Computed values

| Crystal | Space group | System | Theory | Remark | Result |
|---|---|---|---|---|---|
| tetragonal Ba4La2Cu5TaO14 | P4/mbm, tetragonal | - | DFT-PBEsol | the magnetic order is undecided | largest atomic moment 0.06 μB; magnetisation 0.00 T; size of the spin polarisation at Fermi level 25 %; lead of parallel spins over the best other order 1 meV per magnetic atom |
| monoclinic Mg4PoSe3 | C2/m, monoclinic | - | DFT-r2SCAN | - | density 5.00 g/cm³; energy above competing phases 71 meV/atom; cohesive energy 3.30 eV/atom |
| tetragonal Ba3O2(O2) | I4/mmm, tetragonal | - | DFT-HSE06 | - | theoretical band gap 2.7 eV |
| tetragonal W2MoN3 | P4mm, tetragonal | - | DFT-r2SCAN | - | net moment 0.0 μB per atom |
| tetragonal BaFe2B2 | I4/mmm, tetragonal | - | DFT-r2SCAN | - | energy of formation -0.1 eV per atom |
| triclinic Mg2FeRu3Os2Si8 | P-1, triclinic | - | r²SCAN+rVV10 | - | density 7.67 g/cm³; energy above competing phases 10 meV/atom; cohesive energy 5.77 eV/atom |
| cubic Ta2O5(210) surface | Fm-3m, cubic | - | DFT-r2SCAN | - | surface energy 1.1 J/m² |
| ScGe2Te4 | R-3m | no spin | r²SCAN+rVV10 | - | theoretical band gap 0.0 eV |
| La7Cu16AuO32 | P1 | - | r²SCAN+U | - | shear modulus 49 GPa; Young's modulus 133 GPa |
| monoclinic Cd2In2Te5 | P2_1, monoclinic | - | r²SCAN+rVV10 | - | volume 35 Å³ per atom |
| AgCd2AlTe4 | I-42m | - | r²SCAN+rVV10 | - | energy of formation -0.5 eV per atom |
| trigonal RhV7S14 | P-3, trigonal | - | DFT-r2SCAN | - | energy of formation -1.0 eV per atom |
| tetragonal CaNiPd4Zn4 | P4/m, tetragonal | - | DFT-r2SCAN | - | density 8.84 g/cm³; energy above competing phases 94 meV/atom; cohesive energy 3.38 eV/atom; states at Fermi level 0.25 per eV per atom |
| cubic FeIr2Be(100) surface | Fm-3m, cubic | - | DFT-r2SCAN | - | surface energy 2.9 J/m² |
| monoclinic ScVO4(001) surface | C2/m, monoclinic | - | r²SCAN+rVV10 | the crystal distorts in a learned potential | semilocal ionisation energy 7.15 eV; semilocal electron affinity 4.60 eV |
| triclinic Hg2OCl2 | P-1, triclinic | - | r²SCAN+D4 | - | energy of formation -0.7 eV per atom |